First-principles data

crystal; space group; functional; K_0 [GPa]
Ag8Ba; Imm2, No. 44; PBEsol; 75
ordered In0.2Al0.8N; I-4, No. 82; r2SCAN+rVV10; 197
ordered Al2Sn0.5Ge0.5Sb2; R3m, No. 160; r2SCAN+rVV10; 57
MoReV2; Fm-3m, No. 225; r²SCAN; 273
Bi4FO11Rb4; I4/mmm, No. 139; r2SCAN+rVV10; 113
LaGd4Y3O8Te2F4; P4mm; r²SCAN; 101
LiNi7O8; Cmmm, No. 65; r²SCAN; 198
MnFeNi8; P4/m; r²SCAN; 198
Co4Pt; I4/m, No. 87; r²SCAN; 206
AgCdLiSe4Sn; Pc, No. 7; r²SCAN; 39
Ag2Cl6Ge; P-31m, No. 162; r2SCAN+rVV10; 51
F2N2Y3; R-3m, No. 166; r2SCAN+D4; 127
AgCd2Te4Tl; Pmn21, No. 31; r2SCAN+rVV10; 41
Cd2Co2In3Sc4; P2/m, No. 10; r²SCAN; 72
La3In2Ga3O12; Ia-3d; r²SCAN; 149
SnTi2W7; P4/mmm, No. 123; r²SCAN; 236